Calculated properties

NbVSe4 [P-6m2] (on the lattice of NbVS4) was studied in PBE+D3(BJ), where its density of states within about 0.2 eV of the Fermi level equals 0.657 states/eV per atom, its spin polarisation near the Fermi level equals -18.63 % and its largest spin moment on one atom equals 0.718 μB.